| Compound | Space group | Case | Functional | Remark | Result |
|---|---|---|---|---|---|
| I on S's site in free-standing monolayer 2H-MoS2 | - | - | HSE06 hybrid DFT | a charge is only barely stable; such values missed their lab check | acceptor ionization energy (0/-) 2.21 eV; (0/-) CTL below the CBM 0.02 eV; vacuum-referenced (0/-1) charge transition level -4.17 eV |
| SiMe3(NMe2) adsorbed on β-Si3N4(0001) with 6.0 NH2 and 6.0 NH per nm² | - | non-dissociative adsorption, θ = 0.67 nm⁻² | RPA@PBEsol//r²SCAN+rVV10 | not checked against measurements | E_ads (negative for stable adsorption) -0.36 eV |
| Nb on free-standing 1L h-BN with an H-passivated single-ring hexavacancy, one H on each of its 6 edge atoms | - | in its most strongly bound position | r²SCAN+rVV10 | - | distance of closest approach between Nb and N atoms 2.31 angstrom |
| (101) surface of α-cristobalite SiO2 with a single-silanol density of 4.9 nm⁻² | - | Al atom (bonded to 2 C and Cl, and to O of the surface) of intact adsorbed AlMe2Cl, areal coverage of 0.61 per square nanometer | r²SCAN+rVV10 | - | smallest bond length d(Al–C) 1.94 angstrom; Al-C bond length (max) 1.96 angstrom; bonded Al–Cl distance 2.22 angstrom; Al–O(surf) bond length 1.93 angstrom; perpendicular height above the outermost heavy atom of the adsorbate-free substrate 1.8 angstrom |
| amorphous In-Ga-Zn oxide (In:Ga:Zn = 4:1:1) | - | In atom (bonded to 5 O; to 6 O without the defect; 3.71 Å from the defect) at an O vacancy (charge +2; the missing O was bonded to 2 In and 2 Zn; nearest metals In at 2.0 Å, Zn at 2.4 Å, In at 2.7 Å, Zn at 2.8 Å and In at 3.4 Å) | r2SCAN meta-GGA | not checked against measurements; a learned potential made the glass; includes a lasting rearrangement of the glass; without the cell's charged background, about 0.2 eV higher per unit of positive charge; with the core hole its sign may differ | initial-state In 1s core-level binding energy shift relative to the In average in the defect-free film 0.05 eV; defect-induced initial-state shift in the In 1s binding energy of the same atom 0.57 eV |
| the aqueous cleavage of the Si-N bond of Si(NH2)2F-NHSiH3 (a cluster model of silicon nitride) by F⁻ | - | 3 further explicit waters, etchant at 1 mol/L, associative path | LC-ωPBE-D3(BJ)/SMD//B3LYP-D4 | this method missed its lab check; ωB97M-V's Si-N barriers are far below those from measured etch rates | activation free energy at 25 °C (largest rise from the reactants or any earlier minimum) 74.5 kJ mol⁻¹; log10 of the pseudo-first-order Eyring rate constant per bond in s⁻¹ at 25 °C and 1 mol/L etchant -0.3 |
| α-PbO2-type polymorph of TiO2 with 6 substitutional Ge (Ti site) per 8 TiO2 units | - | single SQS, relaxed to zero stress | r²SCAN+rVV10 | this method missed its lab check; these methods wrongly put other TiO2 phases below rutile; the α-PbO2-type cell's phonons weren't tested | E_rel (rutile reference) 27.0 meV per formula unit |
| step in which adsorbed Al(CH3)3 and adsorbed RuCl2(CO)3 react to give adsorbed Al(CH3)3Cl and adsorbed RuCl(CO)3 on Al-terminated RuAl(100) | - | - | harmonic transition-state theory on r²SCAN+rVV10//rev-vdW-DF2 | the same calculation in rev-vdW-DF2 missed its lab check on barriers; an adsorbate has partly split; no saddle, as the path falls straight to the products | log₁₀(k_−1/s⁻¹), reverse step, per site with θ = 1 for each reacting adsorbate, T = 300 °C 7.4 |
| H-passivated Si(100)-2×1 with each dimer atom bonded to one H | - | reaction PCl3 → PCl2* + Cl* (opening one of the surface's Si-Si bonds), surface cell area 1.18 nm² | optB88-vdW//r²SCAN+rVV10 | not checked against measurements | reaction energy before product desorption, relative to the separated reactants, with the surface annealed -1.06 eV |
| GaAs | F-43m | ordered alloy with C on 1 of 8 Ga sites, neutral Ga7CAs8 cell of symmetry F-43m, in shear on (111) along [11-2], other stresses relaxed | RPBE | not checked against measurements; earlier instabilities weren't tested | theoretical shear strength at the first true-stress peak 4.29 GPa; engineering shear strain at peak shear stress 28 %; solute-induced relative change in the ideal shear strength (ISS) of the host -19.0 % |
| gas-phase reaction TeCl(NHtBu) → TeCl + NHtBu | - | - | PBE0-D3(BJ) | not checked against measurements; spin-orbit coupling is treated only roughly | enthalpy of bond dissociation at 298 K 216.9 kJ mol⁻¹; molar reaction entropy Δ_rS_m at 298 K and 1 bar 167 J/(mol K) |
| indium zinc oxide (amorphous, 1 In per 2 Zn) | - | O atom (bonded to 2 In and 1 Zn; 3.94 Å from the defect) at an O vacancy (charge +2; the missing O was bonded to 4 In; nearest metals In at 2.1 Å, In at 2.2 Å, In at 2.4 Å, In at 2.8 Å and Zn at 3.0 Å) | r2SCAN meta-GGA | such values missed their lab check; a learned potential made the glass; includes a lasting rearrangement of the glass | ¹⁷O quadrupolar coupling constant C_Q 4.68 MHz; EFG tensor asymmetry 0.37 |